First-principles data

Calculations on electrons in beta-InSe (P63/mmc) with PBEsol on HSE06 bands yield an energy of the highest-frequency phonon mode of 28 meV.